rev-vdW-DF2//r2SCAN+rVV10 gives HF adsorbed on α-cristobalite SiO2(101) with 4.9 NH2 per nm² (non-dissociative adsorption, θ = 0.61 nm⁻²) (remark: not checked against measurements; the surface is metastable, as it has a lower form) an adsorption energy (negative if bound) of -0.66 eV. optB88-vdW//rev-vdW-DF2 predicts that Co(acac)2 adsorbed on Co(0001) (acac: acetylacetonate) (remark: the same calculation in rev-vdW-DF2 missed its lab check) has an adsorption energy (negative if bound) of -2.51 eV and a formation energy (against Co(s), CH4(g), H2O(g) and H2(g)) of 8.44 eV. RPBE-D3//r2SCAN+rVV10 predicts that SiH3(NMe2) adsorbed on bare β-Si3N4(0001) (non-dissociative adsorption, θ = 0.67 nm⁻²) (remark: not checked against measurements; the surface is metastable, as it has a lower form; at best metastable, as a reacted form is lower in r2SCAN+rVV10) has an adsorption energy (negative if bound) of -1.93 eV. rev-vdW-DF2//r2SCAN+rVV10 gives Zr(NMe2)4 adsorbed on bare Si(100), with buckled dimers (p(2×2)) (non-dissociative adsorption, θ = 0.85 nm⁻²) (remark: the same calculation in r2SCAN+rVV10 missed its lab check) an adsorption energy (negative if bound) of -3.95 eV. RPBE//rev-vdW-DF2 predicts that F* on Mo(110) with 8.9 pre-adsorbed C* per nm² (cell cross-section 1.12 nm^2) (remark: the same calculation in rev-vdW-DF2 missed its lab check on clean surfaces; the surface itself rearranges; the layer rearranges into a lower form than its reference; the layer has a lower arrangement that the search missed; may include a further rebuilding of the surface) has an adsorption energy (negative if bound) of -5.52 eV and a change in adsorption energy from the clean surface (positive if weaker) of -0.90 eV. RPBE//rev-vdW-DF2 predicts that Ti(CH3)2Cp2 adsorbed on Si-terminated C54-TiSi2(111) precovered with 17.6 Ti per nm² (1.82 nm² cell) (remark: the same calculation in rev-vdW-DF2 missed its lab check on clean surfaces; the program warned about an electronic state; it may split as it lands) has an adsorption energy (negative if bound) of -0.73 eV. HSE06-D3//r2SCAN+rVV10 predicts that InMe3 adsorbed on bare bixbyite Y2O3(111) (coverage 0.52 per nm², intact) (remark: not checked against measurements) has an adsorption energy (negative if bound) of -2.24 eV. optB88-vdW//rev-vdW-DF2 gives surface-bound SiH4 on (10-11)-oriented hexagonal MoSi2 with silicon termination (remark: the same calculation in rev-vdW-DF2 missed its lab check) an adsorption energy (negative if bound) of -0.28 eV. HSE06-D3//r2SCAN+rVV10 predicts that AlMe2Cl adsorbed on hydroxylated tetragonal SrTiO3(001), SrO-ended, with 3.3 OH that bridge two Sr and 3.3 lattice OH per nm² (non-dissociative adsorption, θ = 0.83 nm⁻²) (remark: not checked against measurements; partly dissociated, with a bond stretched by over 18%; the real surface's reconstruction is left out; counts from the monomer, though the vapour can be largely dimers; the surface is metastable, as it has a lower form) has an adsorption energy (negative if bound) of -3.33 eV. HSE06-D3//r2SCAN+rVV10 gives GaMe3 adsorbed on fluorinated α-Al2O3(0001), with 15.3 bridging F per nm² (coverage 0.73 per nm², intact) (remark: not checked against measurements) an adsorption energy (negative if bound) of -0.49 eV. ωB97M-V//r2SCAN+rVV10 gives H2S on clean Si0.5Ge0.5(100), p(2×2) reconstruction with asymmetric (buckled) dimers (non-dissociative adsorption, θ = 0.82 nm⁻²) (remark: the same calculation in r2SCAN+rVV10 missed its lab check; one random arrangement of the alloy; at best metastable, as a reacted form is lower in r2SCAN+rVV10) an adsorption energy (negative if bound) of -0.95 eV. optB88-vdW//rev-vdW-DF2 gives SiH3Br adsorbed on Si-terminated Mo3Si(110) (remark: the same calculation in rev-vdW-DF2 missed its lab check; some starts fell apart, so it may be short-lived) an adsorption energy (negative if bound) of -1.50 eV and a formation energy (against SiH4(g), HBr(g) and H2(g)) of -2.26 eV. HSE06-D3//r2SCAN+rVV10 predicts that AlEt3 adsorbed on bare Cu2O(111) (coverage 0.81 per nm², intact) (remark: not checked against measurements; distant slab atoms move, so it may depend on the cell's size; counts from the monomer, though the vapour can be largely dimers; the surface is metastable, as it has a lower form; at best metastable, as a reacted form is lower in r2SCAN+rVV10) has an adsorption energy (negative if bound) of -3.35 eV. RPBE predicts that NH2/H(1 ML, fcc)/Ru(0001) (non-dissociative adsorption, θ = 0.99 nm⁻²) (remark: not checked against measurements; at best metastable, as a reacted form is lower in r2SCAN+rVV10; a bond of the surface opens) has an adsorption energy (negative if bound) of -1.54 eV. vdW-DF2 predicts that SiMe3(OMe) adsorbed on bare β-Mo2N(001) (coverage 0.69 per nm², intact) (remark: the same calculation in r2SCAN+rVV10 missed its lab check; the surface is metastable, as it has a lower form) has an adsorption energy (negative if bound) of -0.82 eV. RPA@PBEsol//r2SCAN+rVV10 predicts that AlMe2Cl adsorbed on GaN(0001), with OH on three in four of the top Ga atoms and H2O on the rest (non-dissociative adsorption, θ = 0.95 nm⁻²) (remark: not checked against measurements; the slab has an unscreened polarization field; counts from the monomer, though the vapour can be largely dimers; the surface is metastable, as it has a lower form) has an adsorption energy (negative if bound) of -1.43 eV. ωB97M-V//r2SCAN+rVV10 gives AlMe3 adsorbed on InP(100)-(2×2), ending in P dimers with one H each (non-dissociative adsorption, θ = 0.72 nm⁻²) (remark: not checked against measurements; counts from the monomer, though the vapour can be largely dimers; at best metastable, as a reacted form is lower in r2SCAN+rVV10) an adsorption energy (negative if bound) of -1.13 eV. rev-vdW-DF2 gives SiH3CH3 adsorbed on Si-terminated PtSi(011) (axes b < a < c) (remark: this method missed its lab check) an adsorption energy (negative if bound) of -0.30 eV and a formation energy (against CH4(g), SiH4(g) and H2(g)) of -0.06 eV. ωB97M-V//r2SCAN+rVV10 predicts that imidazole adsorbed on hydroxylated monoclinic ZrO2(-111), with 4.5 bridging OH per nm² (non-dissociative adsorption, θ = 0.75 nm⁻²) (remark: not checked against measurements) has an adsorption energy (negative if bound) of -1.41 eV. RPBE//rev-vdW-DF2 gives CH3NCH2 adsorbed on Si-terminated HfSi(210) (axes b < c < a) (remark: the same calculation in rev-vdW-DF2 missed its lab check) an adsorption energy (negative if bound) of -0.64 eV and a formation energy (against CH4(g), NH3(g) and H2(g)) of 2.68 eV. rev-vdW-DF2 predicts that adsorbed OH on clean Pnma NiSi(010), with b the shortest cell edge (non-dissociative adsorption, θ = 0.89 nm⁻²) (remark: not checked against measurements; may include a relaxation of the slab itself; the thin slab distorts; the surface is metastable, as it has a lower form) has an adsorption energy (negative if bound) of -4.39 eV. vdW-DF2 gives NH2 on the (0001) surface of θ-TaN with a full NH layer in the positions of the next N (non-dissociative adsorption, θ = 1.12 nm⁻²) (remark: not checked against measurements; an idealized termination; at best metastable, as a reacted form is lower in r2SCAN+rVV10; a bond of the surface opens) an adsorption energy (negative if bound) of -0.50 eV. rev-vdW-DF2 predicts that Al(N(CH3)2)Cl2 adsorbed on Al/Ni-terminated NiAl(110) (remark: this method missed its lab check) has an adsorption energy (negative if bound) of -2.18 eV and a formation energy (against Al(s), CH4(g), NH3(g), HCl(g) and H2(g)) of -2.72 eV. HSE06-D3//r2SCAN+rVV10 gives H2Se on an a-HfO2 surface with an OH density of 6.7 nm⁻² (non-dissociative adsorption, θ = 0.84 nm⁻²) (remark: not checked against measurements; one small patch, and a learned potential made the glass) an adsorption energy (negative if bound) of -0.74 eV. vdW-DF2 gives SiH3(NEt2) adsorbed on bare CoSi2(111), ending in a Si-Co-Si trilayer (non-dissociative adsorption, θ = 0.91 nm⁻²) (remark: not checked against measurements; at best metastable, as a reacted form is lower in r2SCAN+rVV10) an adsorption energy (negative if bound) of -0.55 eV. ωB97M-V//r2SCAN+rVV10 gives H2O on (111)-oriented diamond with a single hydrogen atom bonded to every surface carbon (non-dissociative adsorption, θ = 1.14 nm⁻²) (remark: not checked against measurements) an adsorption energy (negative if bound) of -0.12 eV. ωB97M-V//r2SCAN+rVV10 gives HexSH adsorbed on hydroxylated anatase TiO2(001), with 4.7 terminal OH per nm² (non-dissociative adsorption, θ = 0.78 nm⁻²) (remark: not checked against measurements; the real surface's reconstruction is left out) an adsorption energy (negative if bound) of -0.96 eV. RPBE//rev-vdW-DF2 predicts that surface-bound SiBr3CH3 on silicon-terminated TaSi2(10-12) (remark: the same calculation in rev-vdW-DF2 missed its lab check) has an adsorption energy (negative if bound) of 0.27 eV and a formation energy (against CH4(g), SiH4(g), HBr(g) and H2(g)) of -1.59 eV. rev-vdW-DF2 predicts that WF6 adsorbed on Si-terminated tetragonal WSi2(112) (remark: this method missed its lab check) has an adsorption energy (negative if bound) of -0.97 eV and a formation energy (against W(s), HF(g) and H2(g)) of -3.73 eV. RPBE-D3//r2SCAN+rVV10 gives In(NMe2)3 adsorbed on hydroxylated wurtzite ZnO(0001), with 5.6 bridging OH per nm² (non-dissociative adsorption, θ = 0.92 nm⁻²) (remark: not checked against measurements; the slab has an unscreened polarization field; counts from the monomer, though the vapour can be largely dimers; a bond of the surface opens) an adsorption energy (negative if bound) of -3.61 eV. optB88-vdW//rev-vdW-DF2 predicts that the CH2CH2CH2CH2CH2CH2CHCH ring adsorbed on Ir(211) (remark: the same calculation in rev-vdW-DF2 missed its lab check) has an adsorption energy (negative if bound) of -2.34 eV and a formation energy (against CH4(g) and H2(g)) of 4.49 eV. RPBE-D3//r2SCAN+rVV10 predicts that O2 on amorphous Si2N2O with NH2, OH and NH surface densities of 1.7, 3.4 and 3.4 nm⁻² (non-dissociative adsorption, θ = 0.85 nm⁻²) (remark: not checked against measurements; one small patch, and a learned potential made the glass; the surface is metastable, as it has a lower form; at best metastable, as a reacted form is lower in r2SCAN+rVV10) has an adsorption energy (negative if bound) of -0.13 eV.